First-principles data

[r2SCAN+rVV10] top-layer PtSSe (S-Pt-Se from the bottom) over bottom-layer GaS, AbbA BcA stacking, sites lettered from the bottom, anions in capitals, strained to a common lattice (remark: not checked against measurements): valence band maximum with respect to the top-side vacuum level, at 0.23 of the Γ→K distance = -5.496 eV, layer-projected weight of the valence band maximum (VBM) on layer 1 from the bottom = 43 %, layer-projected weight of the valence band maximum (VBM) on layer 2 from the bottom = 57 %, CBM energy at 0.77 of the distance from Γ to K, referenced to the top-surface vacuum level = -4.116 eV, layer 1 character of the conduction-band minimum (bottom layer = 1) = 2 %, layer 2 character of the conduction-band minimum (bottom layer = 1) = 98 %
[r2SCAN+rVV10] hydroxylated monoclinic HfO2(-111) slab carrying 2.3 bridging and 2.3 terminal OH groups per square nanometer, band of the Hf-O stretch of O bonded to Hf and Mo (mixed with the antisymmetric Hf-O stretch of O bonded to three Hf and Mo; Mo-O stretch of O bonded to three Hf and Mo; one mode per cell) at the reacting site before the step O-MoO2Cl* + H2O → O-MoO2(OH)* + HCl (earlier: MoO2Cl2 binds at O-H and loses Cl as HCl), 1.3 nm² cell (remark: such values missed their lab check in r2SCAN+rVV10; less sure, as it couples to atoms that were held): ν̃_harm = 510 cm⁻¹
[r2SCAN+rVV10 on rescaled rev-vdW-DF2 geometries] interstitial Cl atom beneath the TaSi2(10-12) surface with Si termination, 1.0 Cl atoms/nm², most stable site 2.15 to 4.3 Å deep (remark: the same calculation in rev-vdW-DF2 missed its lab check on pure metals; metastable, as a structure with a displaced host atom lies over 1 eV lower; reference state: a host atom moved far off its site): relative energy vs. surface Cl = 8.61 eV
[r2SCAN on HSE06 geometries] beta-Ga2O3 [C2/m], Al on Ga's site next to Zn on Ga's site, charge +1, spin 1, on the Ga site with 4 O at a mean 1.84 Å and the Ga site with 6 O at a mean 2.00 Å, about C1 symmetry, nucleus: Ga with 4 O at 1.81 to 1.91 Å, 4.82 Å from the atom with the most spin (remark: the isotropic part lacks core polarization; in a test radical the isotropic part was over 25% off the all-electron value): isotropic hyperfine parameter a(⁶⁹Ga) = -31.8 MHz, axial hyperfine coupling constant b of ⁶⁹Ga (with A∥ = a + 2b) = 0.51 MHz